Calculated properties

With HSE06, we obtain for the complex formed by a nitrogen atom occupying an oxygen lattice site and a nitrogen atom occupying an oxygen lattice site in cubic scandium sesquioxide (most favourable atomic arrangement for each defect charge) (remark: the supercell may bias an open shell's anisotropy; it may have changed its form; not checked against measurements) an E_f(ε) − E_f(0) for charge state q = +3 with EF at the VBM, biaxial strain ε = +2% in the (001) plane, most favorable orientation of -169 meV.